[BEEF-vdW on rescaled rev-vdW-DF2 geometries] Mo substituting for one Al atom in the outermost atomic layer of Al-terminated Al3Ti(110) (remark: the same calculation in rev-vdW-DF2 missed its lab check on pure metals): E_f(Mo_Al) with respect to solid Mo and Al = 1.84 eV, impurity segregation energy, E(this site) − E(same site type 5.4 Å deep) = 0.59 eV
[rev-vdW-DF2] one zinc atom incorporated on the aluminum sublattice of NiAl at 2.1 Å below the Al/Ni-terminated (110) face (remark: this method missed its lab check on pure metals): E_f(Zn_Al) with respect to solid Zn and Al = 0.88 eV, impurity segregation energy, E(this site) − E(same site type 4.2 Å deep) = 0.10 eV
[r2SCAN+rVV10 on rescaled rev-vdW-DF2 geometries] Mo in place of one Ru atom in the top plane of the stepped Ru(10-15) surface (remark: the same calculation in rev-vdW-DF2 missed its lab check on pure metals): E_f(Mo_Ru) with respect to solid Mo and Ru = -0.24 eV, impurity segregation energy, E(this site) − E(same site type 3.9 Å deep) = 0.10 eV
[r2SCAN+rVV10 on rescaled rev-vdW-DF2 geometries] N in place of one Si atom 3.1 Å below the Si-terminated PtSi(011) surface, axes b < a < c, N relaxes off the site (remark: the same calculation in rev-vdW-DF2 missed its lab check on pure metals; a host atom moved far off its site; metastable, as the impurity lies lower away from the site): substitution energy of N for Si (N referenced to gas-phase NH3 minus 3/2 H2, Si to solid Si) = 3.49 eV